First-principles data

* NaBe2(BO3)F2 in C2: hybrid DFT (HSE06) calculated least direct gap 7.32 eV, density 2.24 g/cm³, energy above competing phases 20 meV/atom